Simulation summary

Y$_{4}$Sb$_{2}$Te$_{3}$ (P$\bar{4}$3m), at 2 GPa / DFT (r2SCAN) / cell volume per atom 38.2 Å3/atom
BaZrGe$_{2}$ (Pmn2$_{1}$), +1% uniaxial strain along [010] / MACE-MPA-0 (machine-learned potential) / cell volume per atom 24.9 Å3/atom
MnFePtNi (P4mm) / DFT (PBEsol) / cell volume per atom 12.6 Å3/atom
HfZr$_{2}$TiO$_{8}$ (I$\bar{4}$2m) / DFT (PBEsol) / cell volume per atom 10.8 Å3/atom
ordered In$_{0.5}$Ga$_{0.5}$N (P3m1), +1% biaxial strain in the (0001) plane / PET-OMat-S (machine-learned potential) / cell volume per atom 14.1 Å3/atom
GeTeSe$_{4}$ (Cmmm) / PET-OMAD-S (machine-learned potential) (remark: doubtful: it relaxed to a cell whose proportions differ from the given one's by over 8%) / cell volume per atom 26.1 Å3/atom
ordered Ge$_{0.75}$Si$_{0.25}$ (P$\bar{4}$m2) / PET-OMAD-S (machine-learned potential) / cell volume per atom 22.0 Å3/atom
YSc$_{4}$N$_{5}$ (Immm), -1.6% biaxial strain in the (001) plane / PET-OMAD-S+D3(BJ) (machine-learned potential) / cell volume per atom 11.2 Å3/atom
Bi3AsO7 (P-1), -0.5% biaxial strain in the (001) plane / DFT (PBE) / cell volume per atom 14.7 Å3/atom
ordered Sn$_{0.1}$Si$_{0.4}$Ge$_{0.5}$ (R3m) / GFN1-xTB (tight binding) / cell volume per atom 24.0 Å3/atom
CdV$_{2}$F$_{12}$ (I$\bar{4}$2d) / PBE+U / cell volume per atom 17.0 Å3/atom
ordered Ta$_{0.5}$Nb$_{0.5}$W (Pmmm) / PET-MAD-S 1.6 (machine-learned potential) / cell volume per atom 16.9 Å3/atom
PbSnTe2 (P4/mmm), +0.75% uniaxial strain along [100] / PET-MAD-S 1.6 (machine-learned potential) / cell volume per atom 34.0 Å3/atom
ordered Si$_{2.5}$Ge$_{0.5}$C$_{2}$ (R3m), at 2.5 GPa / DFT (PBE) (remark: doubtful: the cell's symmetry or starting geometry may have kept it from a lower structure) / cell volume per atom 12.4 Å3/atom
NbWMo$_{2}$ (Pm), +1% biaxial strain in the (001) plane / PET-OMAD-S (machine-learned potential) / cell volume per atom 16.1 Å3/atom
Pd$_{2}$Ni$_{2}$SiGe$_{3}$ (Pm), -2% biaxial strain in the (001) plane / MACE-MPA-0 (machine-learned potential) / cell volume per atom 14.3 Å3/atom
LaYAl$_{2}$O$_{6}$ (I$\bar{4}$2m), +3% biaxial strain in the (100) plane / DFT (PBEsol) / cell volume per atom 10.9 Å3/atom
Sr3Hf2ZrO9 (P-3m1) / DFT (PBEsol) / cell volume per atom 13.9 Å3/atom
Co$_{4}$N (Pm$\bar{3}$m), spins ferromagnetic / vdW-DF-cx / cell volume per atom 10.1 Å3/atom
full-Heusler TiAlRu$_{2}$ / DFT (PBEsol) / cell volume per atom 13.7 Å3/atom
SrLaFeTiO6 (F-43m) / DFT (PBEsol) (remark: doubtful) / cell volume per atom 11.1 Å3/atom
In$_{2}$GaN$_{2}$As (Imm2) / DFT (PBE) / cell volume per atom 18.4 Å3/atom
InSn (Pm$\bar{3}$m) / SevenNet-0 (machine-learned potential) / cell volume per atom 27.4 Å3/atom
ordered Cd$_{0.5}$Zn$_{0.5}$Te (P3m1), +1.5% biaxial strain in the (0001) plane / bond-order (force field) / cell volume per atom 31.3 Å3/atom